Calculated properties

Crystal & Symmetry & System & Functional & Remark & Result \\
\hline
WSTe & R3m & +2% biaxial strain in the (0001) plane, other dimensions held & r²SCAN+D3(BJ) & - & lowest optical phonon frequency at Γ (imaginary shown as negative) 19.48 cm^-1 \\
Ca3Ag2Ga & P4/mmm & - & HSE06 & - & mean atomic volume 25.9 Å^3/atom \\
CdAlBiTe & Cm & - & r2SCAN & - & mean atomic volume 33.6 Å^3/atom \\
TiTa$_{2}$W$_{3}$N$_{6}$ & P3m1 & - & PBEsol & doubtful & intrinsic resistivity at 300 K 214.9 micro-ohm cm \\
Ta$_{2}$W$_{2}$Ti & P$\bar{1}$ & - & PBEsol+DMFT & - & largest long-lived d-shell local moment in the paramagnetic state 0.190 Bohr magnetons; largest instantaneous d-shell magnetic moment 1.612 Bohr magnetons; quasi-particle mass in units of the bare band mass 1.066 \\
ordered MgSe$_{0.75}$Te$_{0.25}$ & R3m & - & PET-OMat-S (machine-learned potential) & without LO-TO splitting & highest Γ-point phonon frequency 313 cm^-1 \\
SrCaCdAsSb & Cmc21 & +2% uniaxial strain along [100], other dimensions held & PBEsol & - & strain energy per atom 3.295 meV per atom; uniaxial tensile stress (negative in compression) 1.821 GPa \\
AcRhH$_{6}$ & R$\bar{3}$m & (0001) in-plane biaxial strain of -3%, no out-of-plane cell relaxation & r2SCAN & - & strain energy per atom 10.41 meV per atom; mean in-plane stress (negative in compression) -5.879 GPa \\
Al2Tl2SSe3 & P3m1 & - & MS2 & doubtful: it includes the strain energy of another functional's geometry & ΔE$_{f}$ -0.75 eV atom⁻¹ \\
Ti$_{2}$V$_{3}$Pd & R$\bar{3}$m & - & HSE12 & - & calculated energy band gap 0.00 eV \\
TiRhCu$_{4}$ & F$\bar{4}$3m & - & PET-OMAD-S (machine-learned potential) & - & mean atomic volume 12.3 Å^3/atom \\
lanthanum fluoride selenide & P6$_{3}$/mmc & - & PET-MAD-S 1.6 (machine-learned potential) & - & ΔE$_{f}$ -3.36 eV atom⁻¹ \\
Hf$_{3}$STe$_{3}$Se$_{2}$ & P1 & - & HSE06+D3(BJ) & - & calculated energy band gap 0.51 eV \\
Mg$_{3}$Al$_{3}$Sb$_{3}$SO$_{2}$ & Cm & - & PBEsol & doubtful: the cell's symmetry or starting geometry may have kept it from a lower structure & N(E) within ~0.4 eV of E$_{F}$ 0.119 states/eV per atom \\
Ta$_{2}$V$_{4}$C$_{3}$ & P3m1 & - & r2SCAN & - & mean atomic volume 11.9 Å^3/atom \\
ordered BeZnSe$_{1.5}$S$_{0.5}$ & Cm & - & AK13 & - & calculated energy band gap 3.89 eV \\
TaPt$_{2}$Cu & Pmmm & - & HSE06 & - & lowest optical phonon frequency at Γ (imaginary shown as negative) 104.3 cm^-1 \\
ordered Mg$_{0.25}$Cd$_{0.75}$Se$_{0.25}$Te$_{0.75}$ & Amm2 & - & LDA & doubtful & average ε$_{∞}$ 8.106; long-wavelength index of refraction (isotropic average) 2.847 \\
Ba2MnO3 & Immm & on the lattice of Sr2MnO3 & HSE06 & - & magnetic moment per atom 0.53 Bohr magnetons per atom \\
ordered Ba$_{0.25}$Sr$_{0.5}$Ca$_{0.25}$Se & P2/m & - & HSE06 & doubtful: it includes the strain energy of another functional's geometry & ΔE$_{f}$ -2.23 eV atom⁻¹ \\
CoSi & P21/c & - & PBEsol+DMFT & - & largest long-lived d-shell local moment in the paramagnetic state 0.000 Bohr magnetons; largest instantaneous d-shell magnetic moment 1.315 Bohr magnetons; quasi-particle mass in units of the bare band mass 1.227 \\
SrIrZn$_{2}$ & Cm & - & HSE06 & - & calculated energy band gap 0.00 eV \\
ordered Ba$_{0.5}$Sr$_{0.5}$In$_{0.25}$Ga$_{0.75}$Al & I4mm & - & PET-OMat-S (machine-learned potential) & - & ΔE$_{f}$ -0.37 eV atom⁻¹ \\
InGeGaTe$_{3}$ & I4mm & (100) in-plane biaxial strain of -1% & r2SCAN & - & unit cell dimension c 18.93 Å; volumetric mass density 6.367 g/cm^3; ⟨d$_{NN}$⟩ 2.865 Å; d$_{min}$(Ge–first shell) 2.753 Å; distance from Ge to its farthest first-shell neighbor 2.976 Å; perpendicular strain ε$_{⊥}$ along the (100) normal 0.714 % \\